DFT results

[DFT-HSE06] tetragonal ordered Sn0.5Ge0.5O2 [I4_1md]: lattice parameter along the a axis = 6.502 angstrom, c-axis length = 6.052 angstrom, ρ_calc = 6.628 g/cc, average nearest-neighbour interatomic distance = 1.902 angstrom, minimum distance between any two atoms = 1.862 angstrom
[DFT-r2SCAN] Yb7Au3 [P63mc], Ca substituting for Yb (site 1 of 3), 1 in 28: lattice parameter along the a axis = 10.15 angstrom, c-axis length = 6.392 angstrom, average of the 3 shortest interatomic distances from the doping site = 2.968 angstrom, relative change in volume per atom = 0.358 %
[DFT-HSE06] rhombohedral Bi6TeO12 [R-3], Ge incorporated on the Bi sublattice, Ge doping level: 8.33%: lattice parameter along the a axis = 10.37 angstrom, c-axis length = 9.532 angstrom, relative change in volume per atom = -0.155 %
[DFT-r2SCAN] trigonal Ga6Au3Sr2 [P31m]: lattice parameter along the a axis = 7.875 angstrom, c-axis length = 4.371 angstrom
[DFT-r2SCAN] hexagonal Al3NiSr3Ge2 [P-62m], Sn incorporated on the Al sublattice, Sn doping level: 11.1%: lattice parameter along the a axis = 7.266 angstrom, c-axis length = 4.507 angstrom, average of the 6 shortest interatomic distances from the doping site = 2.929 angstrom, relative change in volume per atom = 1.258 %
[DFT-HSE06] orthorhombic Ga5N2P3 [Imm2]: lattice parameter along the a axis = 3.583 angstrom, unit-cell parameter b = 18.24 angstrom, c-axis length = 4.991 angstrom, ρ_calc = 4.781 g/cc, average nearest-neighbour interatomic distance = 2.106 angstrom, minimum distance between any two atoms = 1.975 angstrom
[DFT-HSE06] Y3O4Br [Cmcm], I substituting for Br, 1 in 4: lattice parameter along the a axis = 4.076 angstrom, unit-cell parameter b = 11.74 angstrom, c-axis length = 11.60 angstrom, average of the 24 shortest interatomic distances from the doping site = 3.616 angstrom, relative change in volume per atom = 0.800 %
[DFT-r2SCAN] tetragonal GaPd7As2 [I4/mmm], Pb incorporated on the Ga sublattice, 1/5 substitution: lattice parameter along the a axis = 3.983 angstrom, c-axis length = 20.24 angstrom, average of the 12 shortest interatomic distances from the doping site = 2.865 angstrom, relative change in volume per atom = 1.191 %
[DFT-r2SCAN] monoclinic Al4GaInSb6 [Pm], Hg incorporated on the In sublattice, 1/4 substitution: lattice parameter along the a axis = 7.638 angstrom, unit-cell parameter b = 4.388 angstrom, c-axis length = 10.80 angstrom, average of the 4 shortest interatomic distances from the doping site = 2.766 angstrom, relative change in volume per atom = -0.232 %
[DFT-r2SCAN] monoclinic PdCaF5 [C2/c], O incorporated on the F sublattice (site 1 of 3), O doping level: 10%: lattice parameter along the a axis = 8.738 angstrom, unit-cell parameter b = 6.613 angstrom, c-axis length = 7.366 angstrom
[DFT-HSE06] monoclinic TlSrO2Br [P2_1/m]: lattice parameter along the a axis = 6.918 angstrom, unit-cell parameter b = 4.415 angstrom, c-axis length = 8.207 angstrom, ρ_calc = 5.371 g/cc, average nearest-neighbour interatomic distance = 2.294 angstrom, β (conventional cell) = 94.81 deg
[DFT-r2SCAN] cubic Al12V [Im-3]: lattice parameter along the a axis = 7.526 angstrom